{"formula": "an O vacancy near the interface of amorphous HfO2 on amorphous In3GaZn2O8", "case": "0.1 Å into the amorphous HfO2 from interface 1, at a site bonded to 2 Hf + 1 Zn", "xc": "hybrid DFT (HSE06)", "remark": "one site in one model; one charge is only metastable; not converged with the cell's size; a lower structure may be missing; this method missed its lab check", "Fermi level above the amorphous In3GaZn2O8 VBM at which charge states +2 and 0 have equal formation energy [eV]": 3.38, "E_C − E_t (+2/0, a-In3GaZn2O8) [eV]": -1.12, "Fermi level above the amorphous HfO2 VBM at which charge states +2 and 0 have equal formation energy [eV]": 3.80, "E_C − E_t (+2/0, a-HfO2) [eV]": 1.76}
{"formula": "In-site W near the a-Al2O3/a-In3GaZn2O8 interface", "case": "0.3 Å into the amorphous In3GaZn2O8 from interface 1", "xc": "TASK", "remark": "one site in one model; one charge is only metastable; the glass itself may hold the carrier; the same calculation in HSE06 missed its lab check", "Fermi level above the amorphous In3GaZn2O8 VBM at which charge states +3 and +2 have equal formation energy [eV]": 2.12}